With HSE06-D3(BJ) on r2SCAN+rVV10 geometries, we obtain for one Cl2 molecule on free-standing monolayer h-BN with a ten-atom hole (two fused rings) whose 8 rim atoms each carry one H (the relaxed defect's two sides differ, and one is called the upper, in its well within the opening) (remark: the molecule can also react with the sheet) a calculated gap between the filled and empty levels at Γ (in a periodic sheet of 94 atoms) of 2.77 eV.